Relaxed structures from a DFT study of Si on Te's site in Bi3SbTe6 (R-3m)

They can include metastable forms and reference structures, such as a clean host or a free molecule. Learned potentials proposed many of the starting structures, and made any amorphous part.

A periodic cell (Bi18Sb6SiTe35, charge -2), relaxed in r2SCAN+rVV10:
60
Lattice="-4.3691 -2.5225 -10.4233 8.7383 5.045 -10.4233 0 -15.1351 0" pbc="T T T"
Te 4.368 -5.068 -20.828
Te 4.346 2.505 -20.815
Bi 4.346 -0.026 -18.796
Sb 4.354 -7.603 -18.74
Te 2.234 -6.322 -17.083
Te 4.367 -10.078 -17.002
Te 4.371 -2.527 -17.033
Te 2.173 1.25 -17.041
Si 4.386 2.533 -14.432
Te 0.014 -12.695 -14.199
Te 2.261 -8.802 -14.21
Te 6.469 -8.801 -14.186
Te 0 -5.042 -14.197
Te 2.125 -1.205 -14.199
Te 6.615 -1.211 -14.209
Te 4.361 -5.096 -14.148
Bi 2.443 -11.468 -12.73
Bi 4.398 0.283 -12.728
Bi 6.33 3.653 -12.72
Bi 0.03 -7.573 -12.455
Bi 6.566 -3.757 -12.452
Bi -2.14 -11.368 -12.44
Sb 4.373 -7.57 -12.43
Bi -2.202 -3.791 -12.435
Bi 2.196 -3.738 -12.444
Sb 0.033 0.02 -12.425
Te -2.191 -13.893 -10.407
Te 0.013 -10.106 -10.406
Te 4.372 -10.101 -10.408
Te -2.183 -6.316 -10.415
Te 2.168 -6.294 -10.405
Te 6.548 -6.304 -10.414
Te -0.016 -2.523 -10.407
Te 4.364 -2.503 -10.405
Te 2.2 1.271 -10.405
Te 6.547 1.268 -10.408
Bi 0.014 -12.652 -8.4
Bi -2.145 -8.874 -8.418
Bi 2.218 -8.836 -8.4
Bi 6.522 -8.841 -8.37
Bi 4.353 -4.988 -8.42
Bi -2.259 -1.305 -8.385
Bi 2.159 -1.23 -8.398
Bi 6.565 -1.229 -8.399
Sb 4.381 2.526 -8.367
Sb -0.037 -5.043 -8.318
Te -2.226 -11.38 -6.661
Te 2.236 -11.383 -6.672
Te 0.008 -7.521 -6.659
Te 2.14 -3.808 -6.661
Te 4.37 0.061 -6.668
Te 4.365 -7.56 -6.612
Te -2.173 -3.795 -6.581
Te -0.013 -0.01 -6.614
Te 0.005 -10.1 -3.769
Te -0.018 -2.615 -3.761
Te 2.134 -6.295 -3.722
Te 2.22 1.281 -3.713
Bi -0.014 -12.63 -2.01
Sb -0.002 -5.044 -2.005

A periodic cell (Bi18Sb6SiTe35), relaxed in r2SCAN+rVV10:
60
Lattice="-4.3691 -2.5225 -10.4233 8.7383 5.045 -10.4233 0 -15.1351 0" pbc="T T T"
Te 4.343 2.487 -20.78
Te 4.369 -5.119 -20.743
Sb 4.364 -7.366 -18.861
Bi 4.358 -0.031 -18.739
Te 2.243 -6.285 -17.102
Te 2.14 -13.896 -17.02
Te 4.372 -2.54 -17.007
Te 4.361 -10.402 -16.69
Si 4.379 -12.382 -14.811
Te -0.008 -12.681 -14.207
Te 6.517 -8.754 -14.189
Te 2.222 -8.724 -14.195
Te 4.351 -5.106 -14.172
Te -0.037 -5.045 -14.205
Te 2.135 -1.205 -14.156
Te 6.609 -1.244 -14.171
Bi 2.466 -11.386 -12.902
Bi 6.289 -11.397 -12.881
Bi 6.581 -3.854 -12.504
Bi 2.135 -3.802 -12.462
Sb 0.039 -15.094 -12.393
Bi -2.123 -11.39 -12.434
Bi -0.009 -7.573 -12.405
Sb 4.371 -7.541 -12.393
Bi -2.187 -3.745 -12.432
Bi 4.374 -0.113 -12.406
Te 4.369 -2.453 -10.512
Te -2.184 -13.895 -10.388
Te 2.206 -13.831 -10.422
Te 0.016 -10.104 -10.404
Te 4.4 -10.061 -10.433
Te -2.199 -6.314 -10.389
Te 2.184 -6.272 -10.423
Te 6.529 -6.293 -10.433
Te -0.019 -2.51 -10.404
Te 6.567 1.294 -10.401
Bi -0.016 -12.673 -8.376
Sb 4.372 -12.594 -8.415
Bi 2.213 -8.885 -8.429
Bi -2.091 -8.812 -8.413
Bi 2.132 -1.189 -8.409
Bi 6.557 -1.133 -8.362
Bi 6.557 -8.905 -8.34
Bi 4.368 -5.109 -8.297
Sb -0.015 -5.044 -8.342
Bi -2.294 -1.371 -8.295
Te -2.244 -11.373 -6.676
Te 2.235 -11.387 -6.687
Te 0.044 -7.503 -6.663
Te 2.145 -3.799 -6.671
Te 4.344 0.131 -6.674
Te 4.353 -7.59 -6.592
Te -2.156 -3.843 -6.554
Te -0.008 -0.021 -6.598
Te 0.039 -10.149 -3.78
Te 0.015 -2.586 -3.792
Te 2.246 -13.827 -3.695
Te 2.121 -6.288 -3.717
Sb -0.006 -4.967 -2.073
Bi 0.012 -12.632 -1.959

A periodic cell (Bi18Sb6SiTe35, charge +2), relaxed in r2SCAN+rVV10:
60
Lattice="-4.3691 -2.5225 -10.4233 8.7383 5.045 -10.4233 0 -15.1351 0" pbc="T T T"
Te 4.369 -5.092 -20.78
Sb 4.353 -7.481 -18.897
Bi 4.366 -0.075 -18.861
Te 2.273 -6.342 -17.088
Te 4.362 -10.188 -16.975
Te 4.388 -2.525 -17.024
Te 2.267 1.286 -17.027
Si 4.352 2.444 -15.759
Te 2.264 -8.865 -14.153
Te 4.358 -5.102 -14.169
Te 0.026 -5.035 -14.237
Te 6.555 -1.161 -14.162
Te 0.04 -12.681 -14.134
Te 6.487 -8.856 -14.15
Te 2.152 -1.176 -14.147
Bi 4.368 0.293 -12.63
Bi -2.188 -11.359 -12.466
Bi 0.02 -7.562 -12.506
Sb 4.413 -7.596 -12.511
Bi -2.132 -3.81 -12.461
Bi 2.211 -3.739 -12.46
Bi 6.539 -3.744 -12.458
Sb -0.023 -0.014 -12.464
Bi 2.207 -11.397 -12.396
Bi 6.607 3.785 -12.275
Te 0.093 -10.149 -10.475
Te 8.7 -10.11 -10.466
Te -2.195 -13.895 -10.401
Te 4.368 -10.079 -10.367
Te -2.176 -6.351 -10.431
Te 2.153 -6.298 -10.361
Te 6.542 -6.29 -10.421
Te -0.014 -2.533 -10.397
Te 4.368 -2.412 -10.447
Te 6.55 1.226 -10.398
Te 2.177 1.229 -10.346
Sb 0.118 -5.134 -8.515
Sb 4.206 2.415 -8.503
Bi 6.496 -8.773 -8.384
Bi 4.4 -4.982 -8.417
Bi -0.041 -12.623 -8.333
Bi -2.182 -8.816 -8.325
Bi 2.209 -8.839 -8.299
Bi 2.174 -1.328 -8.325
Bi 6.528 -1.264 -8.321
Bi -2.145 -1.242 -8.349
Te 2.251 -11.427 -6.653
Te 0.023 -7.482 -6.658
Te 2.114 -3.874 -6.662
Te -2.272 -11.386 -6.65
Te 4.379 -7.527 -6.607
Te -2.27 -3.771 -6.588
Te -0.011 -0.018 -6.571
Te 4.343 0.072 -6.639
Te -0.008 -10.067 -3.809
Te 2.124 -6.299 -3.75
Te -0.047 -2.581 -3.719
Te 2.24 1.284 -3.746
Bi 0.01 -12.558 -2.056
Sb -0.007 -5.015 -2.073

A periodic cell (Bi18Sb6SiTe35, charge +2, atomic moments summing to 1.2 μB), relaxed in r2SCAN+rVV10:
60
Lattice="-4.3691 -2.5225 -10.4233 8.7383 5.045 -10.4233 0 -15.1351 0" pbc="T T T"
Te 4.374 -5.077 -20.821
Sb 4.38 -7.419 -18.905
Bi 4.334 -0.058 -18.777
Te 4.412 -10.101 -17.187
Te 2.253 -6.357 -17.099
Te 2.126 1.189 -17.074
Te 4.372 -2.562 -17.026
Si 4.434 -10.604 -14.586
Te -0.008 -5.095 -14.253
Te 0.027 -12.71 -14.185
Te 4.379 -5.161 -14.177
Te 2.161 -1.256 -14.181
Te 6.567 -1.242 -14.158
Te 2.325 -8.893 -14.114
Te 6.433 -8.843 -14.13
Bi -2.173 -11.366 -12.51
Bi -2.159 -3.806 -12.497
Bi 2.184 -3.847 -12.528
Bi 6.59 -3.834 -12.515
Sb 0.031 -0.045 -12.486
Bi 6.525 3.698 -12.452
Bi 2.194 -11.473 -12.442
Bi -0.077 -7.548 -12.38
Sb 4.393 -7.504 -12.273
Bi 4.353 -0.099 -12.347
Te -2.163 -13.893 -10.46
Te 4.366 -2.509 -10.484
Te 0.026 -10.155 -10.446
Te 4.376 -10.11 -10.393
Te -2.196 -6.331 -10.44
Te 2.199 -6.322 -10.426
Te 6.548 -6.321 -10.418
Te 0.023 -2.579 -10.441
Te 2.152 1.222 -10.378
Te 6.559 1.242 -10.409
Te 8.715 4.985 -10.439
Bi -2.116 -1.381 -8.453
Bi 6.473 -8.941 -8.406
Bi -2.161 -8.84 -8.376
Sb -0.021 -5.071 -8.369
Sb 4.355 2.462 -8.394
Bi 0.02 -12.65 -8.305
Bi 2.165 -8.865 -8.347
Bi 4.353 -5.133 -8.303
Bi 2.163 -1.302 -8.345
Bi 6.551 -1.276 -8.344
Te -2.266 -11.392 -6.668
Te -2.112 -3.85 -6.68
Te 2.243 -11.414 -6.639
Te 4.363 -7.625 -6.578
Te 0.003 -7.528 -6.635
Te 2.126 -3.848 -6.642
Te -0.016 -0.055 -6.603
Te 4.36 0.043 -6.647
Te 0.028 -10.152 -3.816
Te 2.125 -6.281 -3.762
Te -0.028 -2.619 -3.771
Te 2.238 1.279 -3.747
Sb -0.018 -5.035 -2.094
Bi 0.125 -12.576 -1.9

A periodic cell (Bi18Sb6SiTe35, charge +4), relaxed in r2SCAN+rVV10:
60
Lattice="-4.3691 -2.5225 -10.4233 8.7383 5.045 -10.4233 0 -15.1351 0" pbc="T T T"
Sb 4.389 -7.387 -18.967
Bi 4.275 -0.057 -18.749
Te 4.411 -10.117 -17.198
Te 2.269 -6.367 -17.111
Te 2.11 1.18 -17.06
Te 4.347 -2.563 -16.989
Si 4.356 -10.459 -14.628
Te -0.009 -5.111 -14.277
Te 0.042 -12.705 -14.162
Te 6.435 -8.856 -14.162
Te 2.316 -8.834 -14.157
Te 4.387 -5.152 -14.189
Te 2.167 -1.276 -14.171
Te 6.576 -1.267 -14.182
Bi -2.206 -11.374 -12.539
Bi 2.165 -3.889 -12.537
Bi 6.615 -3.851 -12.541
Bi -2.136 -3.801 -12.536
Sb 0.041 -0.046 -12.491
Bi 2.079 -11.336 -12.34
Bi -0.146 -7.506 -12.338
Sb 4.412 -7.472 -12.291
Bi 4.358 -0.238 -12.297
Bi 6.634 3.8 -12.287
Te -2.167 -13.904 -10.476
Te 0.032 -10.165 -10.473
Te -2.193 -6.333 -10.461
Te 4.379 -2.573 -10.479
Te 8.692 4.964 -10.478
Te -4.336 -10.123 -10.402
Te 4.368 -10.09 -10.38
Te 2.203 -6.328 -10.434
Te 6.547 -6.335 -10.439
Te 0.008 -2.594 -10.434
Te 2.177 1.225 -10.415
Te 6.571 1.228 -10.406
Bi 6.442 -8.937 -8.373
Sb -0.008 -5.073 -8.392
Bi -2.017 -1.371 -8.367
Bi 2.197 -1.327 -8.365
Sb 4.349 2.447 -8.425
Bi 0.04 -12.661 -8.317
Bi 2.159 -8.868 -8.317
Bi -2.228 -8.789 -8.288
Bi 4.362 -5.19 -8.264
Bi 6.532 -1.294 -8.337
Te -2.253 -11.411 -6.707
Te -2.119 -3.871 -6.694
Te 2.13 -3.856 -6.655
Te 4.36 0.031 -6.653
Te 2.252 -11.431 -6.648
Te 0.009 -7.529 -6.624
Te 0.037 -0.059 -6.592
Te 4.354 -7.656 -6.536
Te 0.033 -10.167 -3.851
Te 2.117 -6.273 -3.775
Te -0.044 -2.603 -3.763
Te 2.259 1.291 -3.76
Sb -0.028 -5.021 -2.138
Bi 0.147 -12.549 -1.918

A periodic cell (Bi18Sb6SiTe35, charge -1, atomic moments summing to 0.6 μB), relaxed in r2SCAN+rVV10 with forces of up to 0.12 eV/Å left:
60
Lattice="-4.3691 -2.5225 -10.4233 8.7383 5.045 -10.4233 0 -15.1351 0" pbc="T T T"
Te 4.372 -5.076 -20.83
Bi 4.349 -0.024 -18.794
Sb 4.36 -7.582 -18.734
Te 2.23 -6.313 -17.087
Te 4.363 -10.083 -17
Te 4.374 -2.539 -17.037
Te 2.191 1.261 -17.025
Si 4.364 2.517 -14.363
Te 0.01 -12.69 -14.205
Te 2.243 -8.789 -14.215
Te 6.476 -8.799 -14.188
Te -0.016 -5.036 -14.203
Te 2.125 -1.217 -14.207
Te 6.618 -1.231 -14.215
Te 4.356 -5.116 -14.145
Bi 2.375 -11.434 -12.736
Bi 4.393 0.205 -12.743
Bi 6.352 3.666 -12.746
Bi 0.007 -7.577 -12.458
Bi 6.556 -3.776 -12.453
Bi -2.16 -11.361 -12.442
Sb 4.363 -7.576 -12.408
Bi -2.196 -3.787 -12.43
Bi 2.186 -3.76 -12.442
Sb 0.036 0.022 -12.415
Te -2.188 -13.893 -10.411
Te 0.015 -10.11 -10.428
Te 4.375 -10.099 -10.408
Te -2.187 -6.327 -10.419
Te 2.155 -6.287 -10.401
Te 6.537 -6.298 -10.415
Te -0.018 -2.519 -10.408
Te 4.359 -2.503 -10.421
Te 2.223 1.281 -10.392
Te 6.555 1.27 -10.415
Te 8.707 5.026 -10.389
Bi 0.016 -12.659 -8.413
Bi -2.149 -8.865 -8.406
Bi 2.227 -8.845 -8.411
Bi 6.52 -8.834 -8.361
Bi 4.356 -4.992 -8.412
Bi -2.265 -1.306 -8.379
Bi 2.149 -1.229 -8.398
Bi 6.562 -1.216 -8.41
Sb 4.386 2.529 -8.362
Sb -0.025 -5.047 -8.306
Te -2.224 -11.39 -6.656
Te 2.241 -11.39 -6.68
Te 0.01 -7.524 -6.656
Te 2.128 -3.804 -6.653
Te 4.371 0.065 -6.672
Te -0.017 -15.143 -6.619
Te 4.354 -7.552 -6.615
Te -2.192 -3.787 -6.576
Te 0.002 -10.115 -3.777
Te -0.012 -2.6 -3.768
Te 2.116 -6.288 -3.727
Te 2.244 1.295 -3.698
Bi -0.01 -12.623 -2.007
Sb -0.01 -5.041 -1.985

A periodic cell (Bi18Sb6SiTe35, charge +1, atomic moments summing to 0.6 μB), relaxed in r2SCAN+rVV10:
60
Lattice="-4.3691 -2.5225 -10.4233 8.7383 5.045 -10.4233 0 -15.1351 0" pbc="T T T"
Sb 4.366 -7.572 -18.799
Bi 4.334 -0.084 -18.835
Te 2.258 -6.337 -17.089
Te 4.405 -2.556 -17.057
Te 4.354 -10.044 -17
Te 2.303 1.286 -16.908
Si 4.26 2.203 -15.35
Te 0.038 -12.67 -14.166
Te 2.246 -8.807 -14.178
Te 0.023 -5.03 -14.227
Te 2.092 -1.305 -14.245
Te 6.633 -1.269 -14.227
Te 6.482 -8.803 -14.13
Te 4.352 -5.1 -14.138
Bi 4.364 0.273 -13.152
Bi 2.301 -11.367 -12.596
Sb -0.016 -15.134 -12.464
Bi -0.013 -7.56 -12.495
Sb 4.394 -7.562 -12.467
Bi -2.141 -3.819 -12.469
Bi -2.173 -11.34 -12.435
Bi 2.195 -3.753 -12.396
Bi 6.554 -3.777 -12.407
Bi 6.65 -11.259 -12.241
Te 0.115 -10.14 -10.494
Te 8.708 -10.087 -10.458
Te -2.171 -13.895 -10.443
Te -4.356 -10.112 -10.42
Te 4.357 -10.085 -10.374
Te -2.193 -6.328 -10.432
Te 6.541 -6.319 -10.412
Te -0.043 -2.519 -10.404
Te 4.365 -2.451 -10.427
Te 2.229 1.258 -10.358
Te 6.545 1.264 -10.382
Te 2.111 -6.29 -10.333
Sb 4.214 2.401 -8.534
Bi 0.019 -12.624 -8.403
Bi -2.16 -8.884 -8.399
Sb 0.07 -5.114 -8.43
Bi 4.381 -4.961 -8.443
Bi 2.144 -1.315 -8.386
Bi 6.555 -1.272 -8.36
Bi 2.22 -8.844 -8.308
Bi 6.51 -8.78 -8.3
Bi -2.172 -16.36 -8.208
Te -2.252 -11.405 -6.658
Te 2.244 -11.427 -6.665
Te 0.012 -7.51 -6.675
Te 2.111 -3.844 -6.67
Te 4.333 0.037 -6.698
Te 0.013 -15.112 -6.555
Te 4.363 -7.529 -6.587
Te -2.336 -3.71 -6.461
Te 0.006 -10.052 -3.803
Te 2.108 -6.271 -3.751
Te -0.045 -2.563 -3.709
Te 2.266 1.308 -3.743
Bi 0.027 -12.521 -2.057
Sb -0.002 -5.028 -2.019

A periodic cell (Bi18Sb6SiTe35, charge +3, atomic moments summing to 0.6 μB), relaxed in r2SCAN+rVV10 with forces of up to 0.12 eV/Å left:
60
Lattice="-4.3691 -2.5225 -10.4233 8.7383 5.045 -10.4233 0 -15.1351 0" pbc="T T T"
Sb 4.389 -7.414 -18.954
Bi 4.287 -0.06 -18.745
Te 4.412 -10.092 -17.249
Te 2.276 -6.379 -17.109
Te 2.12 1.182 -17.056
Te 4.351 -2.572 -16.984
Si 4.364 -10.484 -14.657
Te -0.005 -5.101 -14.26
Te 0.055 -12.703 -14.167
Te 4.396 -5.167 -14.186
Te 2.181 -1.274 -14.192
Te 6.571 -1.248 -14.173
Te 2.311 -8.873 -14.129
Te 6.434 -8.877 -14.138
Bi -2.191 -11.367 -12.528
Bi 2.193 -3.866 -12.531
Bi -2.156 -3.804 -12.525
Bi 6.601 -3.831 -12.522
Sb 0.045 -0.052 -12.507
Bi 4.363 -0.11 -12.366
Bi 2.125 -11.394 -12.329
Bi -0.127 -7.51 -12.346
Sb 4.408 -7.493 -12.288
Bi 6.557 3.734 -12.308
Te -2.153 -13.911 -10.49
Te -2.189 -6.337 -10.454
Te 4.378 -2.524 -10.486
Te 8.689 4.965 -10.459
Te 0.025 -10.163 -10.44
Te -4.342 -10.113 -10.413
Te 4.36 -10.105 -10.372
Te 2.202 -6.334 -10.425
Te 6.552 -6.333 -10.429
Te 0.029 -2.596 -10.447
Te 2.167 1.212 -10.392
Te 6.572 1.215 -10.394
Bi 6.451 -8.93 -8.391
Sb -0.013 -5.069 -8.378
Bi -2.051 -1.372 -8.433
Bi 2.188 -1.327 -8.361
Sb 4.345 2.447 -8.402
Bi 0.035 -12.658 -8.303
Bi 2.162 -8.854 -8.315
Bi -2.209 -8.81 -8.318
Bi 4.356 -5.136 -8.305
Bi 6.538 -1.301 -8.331
Te -2.258 -11.412 -6.691
Te -2.12 -3.852 -6.695
Te 2.255 -11.428 -6.632
Te 4.361 -7.625 -6.562
Te 0.003 -7.527 -6.622
Te 2.126 -3.853 -6.647
Te 0.009 -0.071 -6.601
Te 4.36 0.024 -6.644
Te 0.033 -10.152 -3.831
Te 2.124 -6.276 -3.769
Te -0.06 -2.608 -3.755
Te 2.246 1.281 -3.765
Sb -0.025 -5.032 -2.118
Bi 0.138 -12.559 -1.918

A periodic cell (Bi18Sb6SiTe35, charge -2), relaxed in r2SCAN+rVV10:
60
Lattice="-4.3691 -2.5225 -10.4233 8.7383 5.045 -10.4233 0 -15.1351 0" pbc="T T T"
Bi 4.371 0.168 -19.025
Sb 4.354 -7.573 -18.8
Te 4.377 -10.065 -17.153
Te 2.184 1.258 -17.162
Te 2.235 -6.333 -17.071
Te 4.368 -2.46 -17.087
Te -0.01 -12.692 -14.196
Te 2.251 -8.811 -14.21
Te 4.375 -5.101 -14.208
Te -0.052 -5.012 -14.188
Te 2.111 -1.232 -14.196
Te 6.602 -1.215 -14.212
Te 4.432 2.556 -14.179
Te 6.532 -8.82 -14.121
Sb -0.012 -15.139 -12.473
Bi -2.202 -11.365 -12.494
Bi 2.223 -11.366 -12.489
Sb 4.382 -7.56 -12.484
Bi 0.015 -7.534 -12.501
Bi 2.163 -3.793 -12.494
Bi 6.59 -3.785 -12.497
Bi 4.374 0.039 -12.491
Bi 6.712 3.876 -12.251
Bi -2.334 -3.7 -12.238
Te -2.173 -13.848 -10.42
Te 0.002 -10.09 -10.426
Te 4.345 -10.086 -10.43
Te -2.162 -6.344 -10.426
Te 2.185 -6.307 -10.425
Te 6.535 -6.27 -10.424
Te 0.029 -2.529 -10.42
Te 4.372 -2.524 -10.424
Te 6.548 1.233 -10.437
Te 2.187 1.261 -10.423
Si 8.736 5.045 -10.424
Bi 6.696 -8.906 -8.589
Bi -2.351 -1.357 -8.603
Bi -0.003 -12.653 -8.358
Bi -2.219 -8.83 -8.351
Bi 2.204 -8.821 -8.363
Sb -0.014 -5.057 -8.379
Bi 4.351 -5.072 -8.353
Bi 2.149 -1.245 -8.355
Bi 6.574 -1.248 -8.362
Sb 4.377 2.524 -8.382
Te 2.262 -11.384 -6.658
Te 4.424 -7.601 -6.664
Te -2.16 -3.793 -6.734
Te -0.06 -0.035 -6.671
Te 4.385 0.079 -6.655
Te -2.231 -11.399 -6.643
Te 0 -7.515 -6.646
Te 2.12 -3.804 -6.643
Te 0.005 -10.156 -3.762
Te 2.14 -6.279 -3.787
Te -0.004 -2.546 -3.697
Te 2.188 1.262 -3.683
Sb 0.012 -5.035 -2.064
Bi -0.003 -12.78 -1.82
Te 0.002 -7.57 -0.001

A periodic cell (Bi18Sb6SiTe35), relaxed in r2SCAN+rVV10:
60
Lattice="-4.3691 -2.5225 -10.4233 8.7383 5.045 -10.4233 0 -15.1351 0" pbc="T T T"
Bi 4.488 0.244 -19.142
Sb 4.349 -7.512 -18.793
Te 2.208 1.217 -17.188
Te 2.229 -6.305 -17.127
Te 4.32 -2.434 -17.12
Te 4.27 -9.892 -16.922
Te 0.079 -5.152 -14.405
Te 4.359 -12.598 -14.206
Te 4.33 -5.095 -14.16
Te 6.573 -1.28 -14.185
Te 2.079 -1.223 -14.176
Te 0.035 -12.698 -14.144
Te 2.266 -8.824 -14.108
Te 6.538 -8.764 -14.094
Bi -2.306 -3.921 -12.726
Bi 2.138 -3.829 -12.559
Bi 6.552 3.742 -12.59
Bi -2.222 -11.412 -12.482
Bi 0.024 -7.57 -12.515
Bi 6.6 -3.826 -12.465
Sb -0.039 -15.135 -12.436
Bi 2.181 -11.34 -12.354
Sb 4.403 -7.555 -12.384
Bi 4.364 -0.014 -12.44
Te -2.169 -6.349 -10.48
Te 6.569 1.264 -10.48
Te -0.004 -10.088 -10.407
Te 4.451 -10.084 -10.407
Te 2.153 -6.287 -10.435
Te 6.587 -6.308 -10.394
Si -3.446 -2.512 -10.435
Te -0.583 -2.543 -10.402
Te 4.273 -2.522 -10.442
Te 2.168 1.242 -10.392
Te -2.153 -13.839 -10.35
Sb 4.384 -12.587 -8.457
Bi 2.156 -8.83 -8.429
Sb -0.067 -5.067 -8.383
Bi 4.36 -5.035 -8.442
Bi 6.567 -1.225 -8.416
Bi 0.026 -12.597 -8.289
Bi -2.251 -8.773 -8.339
Bi 6.556 -8.771 -8.267
Bi 2.123 -1.232 -8.294
Bi -2.31 -16.277 -8.124
Te 2.315 -11.331 -6.68
Te -2.182 -3.85 -6.651
Te 2.122 -3.835 -6.687
Te 4.339 0.05 -6.699
Te -2.242 -11.338 -6.638
Te 4.38 -7.563 -6.638
Te 0.011 -7.525 -6.639
Te 0.094 -15.032 -6.442
Te -0.127 -2.692 -3.943
Te 2.231 -13.832 -3.781
Te -0.008 -10.163 -3.759
Te 2.14 -6.329 -3.769
Sb -0.013 -5.102 -2.088
Bi 0.15 -12.841 -1.752
Te 0.001 -7.559 -0.019

A periodic cell (Bi18Sb6SiTe35, charge -2), relaxed in r2SCAN+rVV10:
60
Lattice="-4.3691 -2.5225 -10.4233 8.7383 5.045 -10.4233 0 -15.1351 0" pbc="T T T"
Sb 4.354 -7.588 -18.79
Bi 4.38 -0.003 -18.792
Te 4.42 -10.053 -17.149
Te 2.225 -6.319 -17.059
Te 2.157 1.235 -17.076
Te 4.378 -2.502 -17.006
Te 4.36 2.509 -14.26
Te 2.242 -8.795 -14.212
Te 6.517 -8.812 -14.216
Te 0.007 -4.998 -14.181
Te 6.582 -1.233 -14.197
Te -0.002 -12.733 -14.106
Te 4.318 -5.077 -14.117
Te 2.072 -1.252 -14.091
Bi 2.189 -11.356 -12.49
Bi -2.17 -11.35 -12.5
Bi 0.014 -7.544 -12.507
Sb 4.386 -7.547 -12.48
Bi 6.568 -3.792 -12.492
Bi 4.358 0.005 -12.479
Bi 6.56 3.769 -12.494
Bi -2.006 -3.69 -12.249
Bi 2.027 -3.7 -12.25
Sb -0.006 -0.186 -12.201
Te -2.205 -13.84 -10.42
Te 2.192 -13.847 -10.413
Te -0.002 -10.086 -10.425
Te 4.371 -10.087 -10.422
Te 8.707 -10.084 -10.427
Te -2.193 -6.332 -10.436
Te 2.202 -6.337 -10.429
Te 6.553 -6.304 -10.424
Si 0.002 -2.522 -10.424
Te 4.405 -2.528 -10.418
Te 6.553 1.263 -10.426
Sb 0.001 -4.852 -8.652
Bi 2.011 -1.354 -8.597
Bi -2.021 -1.344 -8.603
Bi -2.19 -8.818 -8.355
Bi 6.545 -8.817 -8.353
Bi 6.55 -1.241 -8.355
Sb 4.369 2.494 -8.374
Bi -0.014 -12.632 -8.346
Bi 2.169 -8.829 -8.347
Bi 4.353 -5.071 -8.348
Te -2.076 -3.789 -6.757
Te 0.001 -7.448 -6.742
Te 2.092 -3.798 -6.749
Te -0.003 -0.044 -6.672
Te 4.328 0.039 -6.732
Te -2.24 -11.382 -6.637
Te 2.246 -11.401 -6.631
Te 4.354 -7.573 -6.565
Te 0.016 -10.085 -3.859
Te 2.12 -6.257 -3.793
Te 0.043 -2.555 -3.694
Te 2.277 1.277 -3.673
Bi 0.014 -12.585 -2.073
Sb -0.003 -5.014 -2.053
Te 0 -7.566 -0.003

A periodic cell (Bi18Sb6SiTe35), relaxed in r2SCAN+rVV10:
60
Lattice="-4.3691 -2.5225 -10.4233 8.7383 5.045 -10.4233 0 -15.1351 0" pbc="T T T"
Te 4.364 -5.04 -20.839
Sb 4.379 -7.64 -18.771
Bi 4.401 -0.006 -18.849
Te 4.424 -10.09 -17.182
Te 2.265 -6.353 -17.061
Te 2.116 1.222 -17.108
Te 4.437 -2.496 -17.043
Te -0.047 -12.528 -14.363
Te 2.237 -8.829 -14.166
Te 6.451 -8.804 -14.189
Te 0.047 -5.022 -14.163
Te 2.117 -1.234 -14.19
Te 4.375 2.493 -14.233
Te 4.288 -5.083 -14.124
Te 6.611 -1.188 -14.131
Sb -0.191 -15.199 -12.675
Bi 2.154 -11.355 -12.568
Bi -2.206 -3.783 -12.58
Bi -2.181 -11.332 -12.531
Bi 6.499 -3.789 -12.491
Bi 6.539 -11.336 -12.444
Bi 0.027 -7.539 -12.421
Sb 4.369 -7.513 -12.437
Bi 4.351 -0.008 -12.442
Bi 2.044 -3.543 -12.181
Te -2.224 -13.831 -10.47
Si 0.443 -1.695 -10.484
Te 4.335 -10.155 -10.441
Te 0.002 -10.134 -10.437
Te -2.149 -6.262 -10.407
Te 2.209 -6.29 -10.405
Te 6.562 -6.308 -10.445
Te 4.411 -2.516 -10.37
Te 1.865 0.763 -10.405
Te 6.532 1.263 -10.389
Bi -1.896 -1.276 -8.706
Bi 2.213 -8.844 -8.454
Bi -0.032 -12.664 -8.356
Bi -2.223 -8.867 -8.43
Bi 6.571 -8.826 -8.427
Bi 4.401 -5.098 -8.36
Sb 0.035 -5.083 -8.266
Bi 6.598 -1.25 -8.307
Sb 4.372 2.477 -8.264
Bi 2.192 -1.443 -8.139
Te 2.218 -11.365 -6.663
Te 4.382 -7.6 -6.654
Te 0.013 -7.499 -6.699
Te -2.09 -3.746 -6.744
Te -2.249 -11.382 -6.637
Te -0.051 -0.036 -6.582
Te 2.174 -3.978 -6.506
Te 4.488 0.083 -6.532
Te 2.091 -13.921 -3.94
Te -0.032 -10.051 -3.841
Te 2.107 -6.243 -3.686
Te 0.005 -2.6 -3.72
Bi -0.041 -12.587 -2.111
Sb 0.009 -5.07 -1.889
Te 0.021 -15.117 -0.045
